ZrP2 (Pnma, no. 62) was studied in DFT-PBE (remark: doubtful: it includes the strain energy of another functional's geometry), where its ΔEf equals -1.03 eV/atom.
SnSiO4 (P2_1/c, no. 14) was studied in MACE-MPA-0 (machine-learned potential), where its ΔEf equals -2.22 eV/atom.
Within revPBE+D3(BJ), Li2CuGe (F-43m, no. 216) (remark: doubtful: it includes the strain energy of another functional's geometry) is found to have a ΔEf of -0.41 eV/atom.
Within DFT-r2SCAN, MgZn3F8 (Immm, no. 71) is found to have a ΔEf of -2.90 eV/atom.